{"formula": "hexagonal CoNiP", "sg": "P-62m", "case": "(11-21) face", "xc": "the study of adsorption in BEEF-vdW (on RPBE's structures)", "σ_BEEF-vdW(ΔE_ads(N)) [eV]": 0.27, "σ_BEEF-vdW(ΔE_ads(O)) [eV]": 0.27, "BEEF-vdW ensemble uncertainty in the adsorption energy difference between N and O [eV]": 0.19}
{"formula": "Nd1 Ni2 Si2", "sg": "I4/mmm", "case": "(103) face", "xc": "the study of adsorption in BEEF-vdW (on RPBE's structures)", "σ_BEEF-vdW(ΔE_ads(N)) [eV]": 0.33}
{"formula": "Co1 Dy1 Mg1 Ni3", "sg": "R3m", "case": "(10-11) face", "xc": "the study of adsorption in BEEF-vdW (on RPBE's structures)", "σ_BEEF-vdW(ΔE_ads(N)) [eV]": 0.27}